Compound  System  Functional  Remark  Result
amorphous In-Zn oxide (In:Zn = 2:1)  O atom (bonded to 2 In and 2 Zn; 2.90 Å from the defect) at an O vacancy with one H 2.8 Å away (charge -1; as H on metal; the missing O was bonded to 3 In; the metals nearest to the vacant site are In at 1.4 Å, Zn at 2.0 Å, Zn at 2.4 Å, In at 2.5 Å and Zn at 3.2 Å)  DFT (r2SCAN)  such values missed their lab check; a learned potential made the glass; the structure isn't a minimum in HSE06; it may ionize in a larger cell; metals trap two of the electrons, and in HSE06 such forms are almost never as stable as charge +1; the sign means little, as η is near 1  ¹⁷O C_Q 1.73 MHz; EFG asymmetry parameter η 0.94
amorphous phase of In-Ga-Zn-O with 3:2:1 cation stoichiometry  O atom (bonded to 3 In and 1 Zn; 3.37 Å from the defect) at interstitial H (charge -1; as a hydroxyl; nearest metals Ga at 2.4 Å, In at 2.8 Å, Zn at 2.9 Å, Zn at 3.0 Å and Ga at 3.6 Å)  LAK on r2SCAN geometries  such values missed their lab check; a learned potential made the glass; it may ionize in a larger cell; metals trap two of the electrons, and in HSE06 such forms are almost never as stable as charge +1; includes a lasting rearrangement of the glass  ¹⁷O C_Q -2.50 MHz
a-InGaO (In:Ga = 1:1)  O atom (bonded to 2 In and 2 Ga at 1.86 to 2.48 Å), defect-free quenched configuration #5  r2SCAN with semicore states  such values missed their lab check; a learned potential made the glass  ¹⁷O C_Q -3.23 MHz
amorphous phase of In-Ga-Zn-O with 4:1:1 cation stoichiometry  O atom (bonded to 2 In, 1 Ga and 1 Zn; 3.72 Å from the defect) at an O vacancy holding two H (charge +2; as one H on metal and a hydroxyl; the missing O was bonded to 3 In and 1 Zn; nearest metals In at 2.1 Å, In at 2.3 Å, Zn at 2.3 Å, In at 2.6 Å and Ga at 3.3 Å)  HSE06 on r2SCAN geometries  such values missed their lab check; a learned potential made the glass  ¹⁷O C_Q 2.10 MHz
amorphous phase of In-Ga-Zn-O with 1:1:2 cation stoichiometry  O atom (bonded to 2 In and 1 Zn; to 2 In and 2 Zn without the defect; 3.93 Å from the defect) at interstitial H (charge -1; as a hydroxyl; nearest metals Zn at 2.4 Å, Zn at 2.4 Å, Zn at 2.5 Å, Zn at 2.8 Å and In at 2.9 Å)  LAK on r2SCAN geometries  such values missed their lab check; a learned potential made the glass; it may ionize in a larger cell; metals trap two of the electrons, and in HSE06 such forms are almost never as stable as charge +1; includes a lasting rearrangement of the glass  ¹⁷O C_Q 3.06 MHz
a-GaZnO (Ga:Zn = 1:2)  O atom (bonded to 1 Ga and 2 Zn; 2.67 Å from the defect) at an O vacancy (charge +2; the missing O was bonded to 1 Ga and 3 Zn; nearest metals Ga at 2.1 Å, Zn at 2.3 Å, Zn at 2.4 Å, Zn at 2.5 Å and Zn at 3.2 Å)  LAK on r2SCAN geometries  such values missed their lab check; a learned potential made the glass  ¹⁷O C_Q 2.80 MHz
a-InZnO (In:Zn = 1:3)  O atom (bonded to 4 Zn; 2.41 Å from the defect) at interstitial H (charge -1; as a hydroxyl; nearest metals Zn at 2.4 Å, Zn at 2.4 Å, Zn at 2.7 Å, Zn at 2.8 Å and Zn at 2.9 Å)  LAK on r2SCAN geometries  such values missed their lab check; a learned potential made the glass; it may ionize in a larger cell; metals trap two of the electrons, and in HSE06 such forms are almost never as stable as charge +1; includes a lasting rearrangement of the glass  ¹⁷O C_Q -1.56 MHz
a-GaZnO (Ga:Zn = 1:1)  O atom (bonded to 1 Ga and 2 Zn; 3.87 Å from the defect) at interstitial H (charge -1; as a hydroxyl; nearest metals Ga at 2.4 Å, Zn at 2.5 Å, Zn at 2.5 Å, Ga at 2.8 Å and Ga at 3.0 Å)  DFT (r2SCAN)  such values missed their lab check; a learned potential made the glass; metals trap two of the electrons  ¹⁷O C_Q 5.37 MHz; EFG asymmetry parameter η 0.38
amorphous phase of In-Ga-Zn-O with 10:1:1 cation stoichiometry  O atom (bonded to 3 In; 2.89 Å from the defect) at interstitial H (charge -1; as H on metal; nearest metals In at 1.8 Å, In at 2.6 Å, In at 2.9 Å, In at 3.0 Å and In at 3.1 Å)  HSE06 on r2SCAN geometries  such values missed their lab check; a learned potential made the glass; the structure isn't a minimum in HSE06; usually not the lowest form at this charge; the sign means little, as η is near 1  ¹⁷O C_Q -5.56 MHz
amorphous phase of In-Ga-Zn-O with 1:1:4 cation stoichiometry  O atom (bonded to 1 In and 3 Zn; 2.95 Å from the defect) at an O vacancy holding one H (charge -1; as H on metal; the missing O was bonded to 1 Ga and 2 Zn; nearest metals Ga at 1.6 Å, Zn at 1.7 Å, Zn at 2.3 Å, Zn at 3.1 Å and Zn at 3.2 Å)  HSE06 on r2SCAN geometries  such values missed their lab check; a learned potential made the glass; metals trap two of the electrons, and in HSE06 such forms are almost never as stable as charge +1; the sign means little, as η is near 1  ¹⁷O C_Q -2.30 MHz
amorphous phase of In-Ga-Zn-O with 1:4:1 cation stoichiometry  O atom (bonded to 1 In and 2 Ga at 1.85 to 2.16 Å), defect-free quenched configuration #8  r2SCAN with semicore states  such values missed their lab check; a learned potential made the glass  ¹⁷O C_Q 5.42 MHz
amorphous Ga2O3  O atom (bonded to 3 Ga at 1.87 to 1.88 Å), defect-free, quenched sample 8  r2SCAN with semicore states  such values missed their lab check; a learned potential made the glass  ¹⁷O C_Q 5.39 MHz